Crystal	Symmetry	Case	Method	Remark	Change in fault energy per 1% of sites, estimated for a dilute random solid solution [mJ/m²]
titanium	P6_3/mmc	Ga solute atom at an Ti lattice site near the I2 SF on (0001)	r2SCAN meta-GGA	this method missed its lab check; this method probably overstates the magnetism	-20.7